Computed values

| Compound | Symmetry | System | Method | Remark | Result |
|---|---|---|---|---|---|
| Ba₃NbCr₂O₉ | P3̄m1 | neutral missing Cr atom (v(Cr)), 30-atom simulation cell | HSE06 | - | density of states within about 0.4 eV of the Fermi energy 0.036 states/eV per atom; degree of spin polarisation around EF -6.62 %; total spin magnetic moment of the cell 2 μ_B; max. atomic spin moment ms 2.446 μ_B |
| V₆CuP | P3 | - | PBEsol | - | density of states within about 0.4 eV of the Fermi energy 1.128 states/eV per atom |
| Y₄SiGeS₂ | I4̄m2 | Bi replacing Ge (Bi(Ge)), 1 out of 4 | r2SCAN+SOC | - | density of states within about 0.4 eV of the Fermi energy 0.159 states/eV per atom |
| Ti₂SbS | R3m | neutral Sb self-interstitial (Sbᵢ), 52-atom simulation cell | HSE12 | - | density of states within about 0.4 eV of the Fermi energy 0.509 states/eV per atom |
| La2WMoC3 | Cm | - | optB88-vdW | - | density of states within about 0.4 eV of the Fermi energy 0.496 states/eV per atom |
| InGa₄As₂Sb₃ | R3m | Ge replacing Sb (Ge(Sb)) (site 3 of 3), 1 out of 9 | HSE06 | - | density of states within about 0.4 eV of the Fermi energy 0.130 states/eV per atom |
| WP₂ | Cmc2₁ | C replacing P (C(P)) (5-fold site), with 6.25% carbon | MVS | - | density of states within about 0.4 eV of the Fermi energy 0.189 states/eV per atom |
| HfZr₂MoC₄ | R3m | W replacing Mo (W(Mo)), 1 out of 4 | PBEsol | doubtful: the cells may differ in a second way, such as a distortion that only some of them made, so their differences needn't come from the stated change | density of states within about 0.4 eV of the Fermi energy 0.263 states/eV per atom |
| Ti₃Se₅Te | P31m | - | vdW-DF-cx | - | density of states within about 0.4 eV of the Fermi energy 0.407 states/eV per atom |
| In2Ag4BiSb | Amm2 | - | rMS-RPBEl | - | density of states within about 0.4 eV of the Fermi energy 0.362 states/eV per atom |
| Mg₇Ga₄ | P6̄m2 | - | sX-LDA | - | density of states within about 0.4 eV of the Fermi energy 0.295 states/eV per atom |
| YRuSn₃ | I4mm | Sc replacing Y (Sc(Y)), 1 out of 5 | r2SCAN | - | density of states within about 0.4 eV of the Fermi energy 0.406 states/eV per atom |